polar orthorhombic zirconium oxide, Li interstitial
functional: DFT-HSE06
nearest-neighbor Li-O distance (charge state +1): 1.78 Å
nearest-neighbor Li-O distance (charge state 0): 1.79 Å

ferroelectric orthorhombic hafnium dioxide, Li interstitial
functional: DD-RSH-CAM
remark: this charge state isn't settled
nearest-neighbor Li-O distance (charge state -1): 1.80 Å

bixbyite In2O3 (space group Ia-3), interstitial Li
functional: DFT-HSE06
nearest-neighbor Li-O distance (charge state +1): 1.82 Å